Simulation summary

Within r2SCAN+rVV10, a free-standing (101) film of 5 cation layers cut from tetragonal (P42/nmc) HfO2 (indexed on a 3.6 × 3.6 × 5.2 Å cell, with 1 NH3 taken up on each face per 45 Å² cell) (remark: not checked against measurements; the bare film is only metastable; it may have no barrier to the lower form; only metastable) is found to have an energy change from the bare film (per NH3 taken up, negative if favorable) of -1.430 eV.
The reaction O-Mg(C5H5)* + H2 → O-MgH* + CpH (co-reactant's ligand exchange; following O-H* + MgCp2 → O-Mg(C5H5)* + CpH; the grafted Mg is bonded to one O and one OH of the surface) on (101)-oriented alpha-cristobalite SiO$_2$ with a silanol number of 4.9 OH/nm2 (all single silanols) (1.63 nm² cell) was studied in transition-state theory on HSE06-D3(BJ)//r2SCAN+rVV10 (remark: r2SCAN+rVV10 missed its lab check on barriers; the products lie above the transition state), where its log10 of the rate of crossing the barrier in s⁻¹ (from the gas at 1 Torr, per free site, 100 °C) equals -11.0, its log10 of the rate of crossing the barrier in s⁻¹ (from the gas at 1 Torr, per free site, 200 °C) equals -7.9, its log10 of the rate of crossing the barrier in s⁻¹ (from the gas at 1 Torr, per free site, 300 °C) equals -5.9 and its log10 of the rate of crossing the barrier in s⁻¹ (from the gas at 1 Torr, per free site, 400 °C) equals -4.5.